Formula & Space group & Theory & Result \\
\hline
NbAsO₄ & P-1 & r²SCAN+rVV10 & second-order elastic constant C45 -0.9 GPa; second-order elastic constant C46 -9.6 GPa; second-order elastic constant C56 4.8 GPa \\
LiTlRu2O8 & R-3 & r²SCAN & Ru spin moment magnitude (with SOC) 0.39 Bohr magnetons; net spin magnetisation including spin-orbit coupling 1.99 μB per formula unit \\